At the r2SCAN+D3(BJ) level, BiS in C2/m shows an electronic density of states near the Fermi level (within about 0.2 eV) of 0.140 states/eV per atom.
At the r2SCAN+D3(BJ) level, C12H6Se6 in C2/c, No. 15 (under 6 GPa pressure) (remark: without LO-TO splitting) shows a highest optical phonon frequency at Γ of 3262 1/cm.
At the r2SCAN meta-GGA level, RhNi4 in I4/mmm, No. 139 (-2% (001) biaxial strain) shows an electronic density of states near the Fermi level (within about 0.2 eV) of 1.090 states/eV per atom, a degree of spin polarisation around EF of -68.48 %, a maximum atom-resolved spin moment of 0.871 μB, an element-resolved orbital moment for the most magnetic element of 0.055 μB, an E_strain of 8.954 meV atom⁻¹ and a mean biaxial stress (tension positive) of -6.710 GPa.
According to DFT-LDA, WCo2Pt in I4/mmm, No. 139 (under 5 GPa pressure) has an electronic density of states near the Fermi level (within about 0.4 eV) of 1.151 states/eV per atom and a maximum atom-resolved spin moment of 0.000 μB.
According to HSE06 hybrid DFT, Pb4SnS2Se3 in R-3m, No. 166 has a calculated minimum direct band gap of 0.552 eV.
According to SCC-DFTB+LJ (tight binding), C22H14N2O2S in C2/c, No. 15 (+1.6% biaxial strain in (100), no Poisson relaxation) has a calculated bandgap energy of 2.44 eV.
According to MACE-MPA-0 (machine-learned potential), HfScIr2 in P4_2/mmc, No. 131 has a formation energy from the elements of -0.99 eV per atom.
At the r2SCAN+D3(BJ) level, silicon(II) sulfide in Cmc2_1, No. 36 (under uniaxial strain of +2.25% in the [100] direction, other dimensions fixed) shows an E_strain of 6.072 meV atom⁻¹ and a stress along the uniaxial loading direction (positive for tension) of 3.846 GPa.